First-principles data

According to r2SCAN+rVV10 with HSE06 band edges, tetragonal Pr2O2Te(102) grown on orthorhombic BaTiO3(100) (remark: 4f levels left out) has a band offset VBM(Pr2O2Te) − VBM(BaTiO3) of 2.66 eV and a band offset CBM(Pr2O2Te) − CBM(BaTiO3) of 1.39 eV.

At the r2SCAN+rVV10 with HSE06 band edges level, cubic BaO(100) grown on hexagonal Na3Sb(0001) shows a band offset VBM(BaO) − VBM(Na3Sb) of -1.65 eV and a band offset CBM(BaO) − CBM(Na3Sb) of 0.68 eV.

According to r2SCAN+rVV10 with HSE06 band edges, rhombohedral BiFeO3(11-20) grown on zinc-blende AlSb(110) has a band offset VBM(BiFeO3) − VBM(AlSb) of -2.26 eV and a band offset CBM(BiFeO3) − CBM(AlSb) of -0.43 eV.

At the r2SCAN+rVV10 with HSE06 band edges level, cubic SrTiO3(110) grown on cubic La2Hf2O7(110) shows a band offset VBM(SrTiO3) − VBM(La2Hf2O7) of -0.04 eV and a band offset CBM(SrTiO3) − CBM(La2Hf2O7) of -2.61 eV.

According to r2SCAN+rVV10 with HSE06 band edges, tetragonal LuVO4(100) grown on monoclinic V2O5(001) has a band offset VBM(LuVO4) − VBM(V2O5) of 1.57 eV and a band offset CBM(LuVO4) − CBM(V2O5) of 3.16 eV.

At the r2SCAN+rVV10 with HSE06 band edges level, P63/mmc InGaO3(0001) on R-3 La4Ti3O12(0001) shows a band offset VBM(InGaO3) − VBM(La4Ti3O12) of -3.27 eV and a band offset CBM(InGaO3) − CBM(La4Ti3O12) of -4.46 eV.

According to r2SCAN+rVV10 with HSE06 band edges, rhombohedral KLuS2(10-14) grown on rhombohedral MoS2(0001) has a band offset VBM(KLuS2) − VBM(MoS2) of 0.32 eV and a band offset CBM(KLuS2) − CBM(MoS2) of 2.19 eV.

According to r2SCAN+rVV10 with HSE06 band edges, P-4m2 InGaP2(112) [zincblende (110)] on F-43m InSb(110) has a band offset VBM(InGaP2) − VBM(InSb) of -0.69 eV and a band offset CBM(InGaP2) − CBM(InSb) of 1.00 eV.

According to r2SCAN+rVV10 with dielectric-dependent hybrid r2SCAN band edges, F-43m AlAs(110) on Fd-3m Si(110), fit 3 (remark: this method missed its lab check) has a band offset VBM(AlAs) − VBM(Si) of -0.65 eV and a band offset CBM(AlAs) − CBM(Si) of 0.48 eV.

According to r2SCAN+rVV10 with HSE06 band edges, cubic GaAs(110) grown on cubic CdS(110) has a band offset VBM(GaAs) − VBM(CdS) of 1.39 eV.

At the r2SCAN+rVV10 with HSE06 band edges level, zircon-type ZrSiO4(110) grown on tetragonal SnO2(101) shows a band offset VBM(ZrSiO4) − VBM(SnO2) of -0.17 eV and a band offset CBM(ZrSiO4) − CBM(SnO2) of 3.46 eV.

According to r2SCAN+rVV10 with HSE06 band edges, orthorhombic Bi2TeO5(100) grown on tetragonal SnO(001) has a band offset VBM(Bi2TeO5) − VBM(SnO) of -2.24 eV and a band offset CBM(Bi2TeO5) − CBM(SnO) of 0.60 eV.

At the r2SCAN+rVV10 with HSE06 band edges level, I-42d CuPN2(101) on F-43m BP(100) shows a band offset VBM(CuPN2) − VBM(BP) of -0.47 eV and a band offset CBM(CuPN2) − CBM(BP) of 0.87 eV.

According to r2SCAN+rVV10 with HSE06 band edges, tetragonal MgF2(110) grown on rhombohedral SnSb2Te4(0001) has a band offset VBM(MgF2) − VBM(SnSb2Te4) of -6.50 eV and a band offset CBM(MgF2) − CBM(SnSb2Te4) of 2.91 eV.

At the r2SCAN+rVV10 with HSE06 band edges level, tetragonal LaOF(100) grown on cubic SrCl2(110) shows a band offset VBM(LaOF) − VBM(SrCl2) of 0.72 eV and a band offset CBM(LaOF) − CBM(SrCl2) of 0.47 eV.

According to r2SCAN+rVV10 with HSE06 band edges, Fm-3m Na2Te(111) on R-3m CaGa2As2(11-20) has a band offset VBM(Na2Te) − VBM(CaGa2As2) of -2.61 eV and a band offset CBM(Na2Te) − CBM(CaGa2As2) of -0.29 eV.